Formula; Symmetry; Method; Lowest ω_opt(Γ) (< 0 if imaginary) [cm-1]
KScHf2O6; P4/mmm; SevenNet-l3i5 (machine-learned potential); -286.6